Computed values

We ran r²SCAN on cubic Sr2ScRhO6 (space group Fm-3m, #225) and found that its Fermi-level density of states is 0.30 per eV per atom.

When monoclinic CsAuTl (space group P2_1/c, #14) is calculated with r²SCAN, the Fermi-level density of states is 0.49 per eV per atom.

We ran r²SCAN on Au3GaSn2 (space group I4/mmm) and found that its 5s orbital population per Sn atom (occupied states) is 1.7, its mean energy of the filled tin 5s states measured from the Fermi level is -7.04 eV, its 5p orbital population per Sn atom (occupied states) is 2.5 and its mean energy of the filled tin 5p states measured from the Fermi level is -3.60 eV.

We ran r²SCAN on rhombohedral Ag12TeO7 (space group R-3, #148) and found that its Ag 4d PDOS at EF (states/eV/Ag atom) is 0.078, its Te 5s PDOS at EF (states/eV/Te atom) is 0.003, its Te 5p PDOS at EF (states/eV/Te atom) is 0.028 and its O 2p PDOS at EF (states/eV/O atom) is 0.19.

When orthorhombic NiZrSnSe3 (space group Cmcm, #63) is calculated with r2SCAN+rVV10, the volume per atom is 22 Å³/atom.

We ran r2SCAN+U on monoclinic Sr2CoScO6 (space group C2/m, #12) and found that its scandium electric field gradient (Vzz) is -0.13 ×10²¹ V/m², its EFG asymmetry (Sc) is 0.68, its absolute value of the nuclear quadrupole coupling constant of scandium is 0.705 MHz and its highest nuclear quadrupole resonance frequency of scandium is 0.144 MHz.

When rhombohedral Sc4MgZnGa2 (space group R-3m, #166) is calculated with r²SCAN, the minimum scandium–zinc bond distance d_min is 2.79 Å, the minimum scandium–gallium bond distance d_min is 2.84 Å and the minimum scandium–magnesium bond distance d_min is 2.98 Å.

When monoclinic RbLi3Se2 (space group C2/m, #12) is calculated with r2SCAN + spin-orbit coupling, the spin-splitting energy ΔE (VB) is 0.00 meV, the α (VB spin splitting) is 0.00 eV Å, the spin-orbit-induced spin splitting in the conduction band is 0.00 meV and the SOC-induced spin-splitting parameter α (conduction band) is 0.00 eV Å.

We ran r²SCAN on Ta2V4C3P3 (space group C2/c) and found that its mean Ta Bader volume is 11.4 Å^3, its mean V Bader volume is 8.5 Å^3, its mean C Bader volume is 11.3 Å^3 and its mean P Bader volume is 17.3 Å^3.

When tetragonal Ca3CdSe4 (space group P4/mmm, #123) is calculated with r2SCAN+rVV10, the hole effective mass in the ab plane is 0.34 m₀.

When ZrPdPt (space group Cmcm) is calculated with r²SCAN, the 4d orbital population per Zr atom (occupied states) is 2.9, the mean energy of the filled zirconium 4d states measured from the Fermi level is -3.00 eV, the 4d orbital population per Pd atom (occupied states) is 9.3, the mean energy of the filled palladium 4d states measured from the Fermi level is -3.10 eV, the 5d orbital population per Pt atom (occupied states) is 8.9 and the mean energy of the filled platinum 5d states measured from the Fermi level is -3.95 eV.

When monoclinic Cs4SbBr (space group C2/c, #15) is calculated with r2SCAN+rVV10, the absolute value of the nuclear quadrupole coupling constant of bromine is 54.6 MHz and the highest nuclear quadrupole resonance frequency of bromine is 27.3 MHz.